First-principles data

When triclinic LiGdCd10O8S4 (P1, No. 1) is calculated with r2SCAN, the D_calc is 5.98 g/cc, the E_hull (compound itself excluded from the hull) is 143 meV/atom and the atomization energy per atom is 3.38 eV atom⁻¹.
We ran r2SCAN on orthorhombic OsAsP (Pmn21, No. 31) and found that its D_calc is 10.31 g/cc, its E_hull (compound itself excluded from the hull) is 3 meV/atom and its atomization energy per atom is 5.23 eV atom⁻¹.
We ran r²SCAN+rVV10 on trigonal GaHfSe3 (P-3m1, No. 164) and found that its D_calc is 6.47 g/cc, its E_hull (compound itself excluded from the hull) is 2 meV/atom and its atomization energy per atom is 4.76 eV atom⁻¹.
When tetragonal Nb2Au (P4/nmm, No. 129) is calculated with rev-vdW-DF2, the D_calc is 11.96 g/cc, the E_hull (compound itself excluded from the hull) is 32 meV/atom and the N(EF) is 0.86 per eV per atom.
When cubic La3Lu2Al3O12 (Ia-3d, No. 230) is calculated with r2SCAN, the D_calc is 6.43 g/cc, the E_hull (compound itself excluded from the hull) is 33 meV/atom and the atomization energy per atom is 6.91 eV atom⁻¹.
When tetragonal KY2AuO5 (P4/mbm, No. 127) is calculated with r2SCAN, the D_calc is 6.55 g/cc, the E_hull (compound itself excluded from the hull) is 53 meV/atom and the atomization energy per atom is 5.45 eV atom⁻¹.
We ran r2SCAN on KTlGa2S4 (C2/c) and found that its D_calc is 4.23 g/cc, its E_hull (compound itself excluded from the hull) is 1 meV/atom and its atomization energy per atom is 3.55 eV atom⁻¹.
When monoclinic ordered RuTe0.25Se1.75 (P21, No. 4) is calculated with r²SCAN+rVV10, the D_calc is 8.27 g/cc, the E_hull (compound itself excluded from the hull) is 21 meV/atom and the atomization energy per atom is 4.53 eV atom⁻¹.
We ran r2SCAN on monoclinic BiCuO2 (C2/m, No. 12) and found that its D_calc is 7.31 g/cc, its E_hull (compound itself excluded from the hull) is 149 meV/atom and its atomization energy per atom is 3.83 eV atom⁻¹.
When tetragonal CaPd6Ag (P4/mmm, No. 123) is calculated with r2SCAN, the D_calc is 10.05 g/cc, the E_hull (compound itself excluded from the hull) is 37 meV/atom, the atomization energy per atom is 3.96 eV atom⁻¹ and the N(EF) is 0.93 per eV per atom.
When PrLuO3 perovskite is calculated with r2SCAN, the D_calc is 8.34 g/cc and the E_hull (compound itself excluded from the hull) is 1 meV/atom.
When LiCuZnAl (F-43m) is calculated with r2SCAN, the D_calc is 5.23 g/cc, the atomization energy per atom is 2.85 eV atom⁻¹ and the N(EF) is 0.187 per eV per atom.
We ran r2SCAN on AlCrO3 (R3c) and found that its D_calc is 4.63 g/cc, its E_hull (compound itself excluded from the hull) is 25 meV/atom and its atomization energy per atom is 5.97 eV atom⁻¹.
When orthorhombic W2Mo2Si8H (Cmm2, No. 35) (NSP calculation) is calculated with r2SCAN, the D_calc is 7.95 g/cc, the atomization energy per atom is 5.38 eV atom⁻¹ and the N(EF) is 0.202 per eV per atom.
When tetragonal TiAu3 (I4/mmm, No. 139) is calculated with r2SCAN, the D_calc is 15.57 g/cc, the E_hull (compound itself excluded from the hull) is 60 meV/atom, the atomization energy per atom is 4.05 eV atom⁻¹ and the N(EF) is 0.34 per eV per atom.
We ran r2SCAN on hexagonal RbHf8Nb3N12 (P-6m2, No. 187) and found that its D_calc is 11.31 g/cc, its E_hull (compound itself excluded from the hull) is 64 meV/atom, its atomization energy per atom is 6.97 eV atom⁻¹ and its N(EF) is 0.30 per eV per atom.
When monoclinic NiHf7Ge16O48 (P2, No. 3) is calculated with r2SCAN, the D_calc is 5.45 g/cc, the E_hull (compound itself excluded from the hull) is 99 meV/atom and the atomization energy per atom is 5.69 eV atom⁻¹.
We ran r²SCAN+rVV10 on HfTe4 (P4/nbm) and found that its D_calc is 7.43 g/cc, its E_hull (compound itself excluded from the hull) is 66 meV/atom and its atomization energy per atom is 3.87 eV atom⁻¹.
We ran HSE06 on orthorhombic CaSc7V7O28(SO4) (Fmm2, No. 42) and found that its D_calc is 3.69 g/cc and its E_hull (compound itself excluded from the hull) is 19 meV/atom.
We ran r²SCAN+rVV10 on tetragonal ordered Mg0.25Zn0.75Te (I-42m, No. 121) and found that its D_calc is 5.16 g/cc, its E_hull (compound itself excluded from the hull) is 14 meV/atom and its atomization energy per atom is 2.75 eV atom⁻¹.
When tetragonal Be3CdPo4 (I-42m, No. 121) is calculated with r²SCAN+rVV10, the D_calc is 7.29 g/cc, the E_hull (compound itself excluded from the hull) is 30 meV/atom and the atomization energy per atom is 2.98 eV atom⁻¹.
We ran r2SCAN on tetragonal SrMgGe (P4/nmm, No. 129) and found that its D_calc is 3.91 g/cc, its E_hull (compound itself excluded from the hull) is -88 meV/atom, its atomization energy per atom is 3.10 eV atom⁻¹ and its N(EF) is 0.02 per eV per atom.
When wurtzite cadmium(II) telluride (P63mc, No. 186) is calculated with r²SCAN+rVV10, the D_calc is 5.75 g/cc, the E_hull (compound itself excluded from the hull) is -285 meV/atom and the atomization energy per atom is 2.43 eV atom⁻¹. When CdTe (P63mc) is measured, the density is 5.9 g/cm³ (wurtzite, 300 K). When CdTe (F-43m) is measured, the cohesive energy is 97 kcal/mol.
When SrZrO3 (R-3c) is calculated with r2SCAN, the D_calc is 5.40 g/cc and the atomization energy per atom is 6.79 eV atom⁻¹. In experiments on SrZrO3 (Pnma), the density is 5.45 g/cm³.